Within DFT (r2SCAN), stannite-type CuZn2InS4 is found to have a mean longitudinal optical phonon energy of 38 meV. Sn2TeSe6 [No. 12] was studied in r2SCAN+rVV10 and r2SCAN, where its mean longitudinal optical phonon energy equals 20 meV. ordered BeSn0.5Si0.5As2 [No. 82] was studied in DFT (r2SCAN), where its mean longitudinal optical phonon energy equals 38 meV. olivine-type Mg2GeSe4 was studied in DFT (r2SCAN), where its mean longitudinal optical phonon energy equals 35 meV. magnesium tin nitride [No. 122] was studied in DFT (r2SCAN), where its mean longitudinal optical phonon energy equals 82 meV. Within r2SCAN+rVV10 and r2SCAN, LuSBr [Pmmn] is found to have a mean longitudinal optical phonon energy of 29 meV. BaSrMgWO6 [No. 216] was studied in DFT (r2SCAN), where its mean longitudinal optical phonon energy equals 63 meV. Within DFT (r2SCAN), Sn2O(CN2) [Pccn] is found to have a mean longitudinal optical phonon energy of 36 meV. Mg2SnSiN4 [I-42m] was studied in DFT (r2SCAN), where its mean longitudinal optical phonon energy equals 90 meV. Within r2SCAN+rVV10 and r2SCAN, KSmTe2 [No. 166] is found to have a mean longitudinal optical phonon energy of 20 meV. Ca2ZnP2 [No. 36] was studied in DFT (r2SCAN), where its mean longitudinal optical phonon energy equals 38 meV. ZnTiN2 [Pna21] was studied in DFT (r2SCAN), where its mean longitudinal optical phonon energy equals 87 meV. Tm2CdS4 thiospinel was studied in DFT (r2SCAN), where its mean longitudinal optical phonon energy equals 36 meV. Within r2SCAN+rVV10 and r2SCAN, ScInS3 [No. 11] is found to have a mean longitudinal optical phonon energy of 33 meV. zinc disulfide [No. 205] was studied in DFT (r2SCAN), where its mean longitudinal optical phonon energy equals 29 meV. HfSnO4 [No. 119] was studied in DFT (r2SCAN), where its mean longitudinal optical phonon energy equals 80 meV. Sb2O2(CO3) [No. 8] was studied in r2SCAN+rVV10 and r2SCAN, where its mean longitudinal optical phonon energy equals 53 meV. Within DFT (r2SCAN), cesium hexafluoroniobate(V) [No. 148] is found to have a mean longitudinal optical phonon energy of 31 meV. Within DFT (r2SCAN), CuScS2 [No. 10] is found to have a mean longitudinal optical phonon energy of 40 meV. Within DFT (r2SCAN), YAl2N3 [Cmc21] is found to have a mean longitudinal optical phonon energy of 77 meV. ordered BeSe0.5S0.5 [No. 115] was studied in DFT (r2SCAN), where its mean longitudinal optical phonon energy equals 77 meV. zinc monoxide was studied in DFT (r2SCAN), where its mean longitudinal optical phonon energy equals 70 meV. silver hexafluorotantalate [No. 163] was studied in DFT (r2SCAN), where its mean longitudinal optical phonon energy equals 35 meV. germanium(II) iodide [No. 186] was studied in r2SCAN+rVV10 and r2SCAN, where its mean longitudinal optical phonon energy equals 18 meV.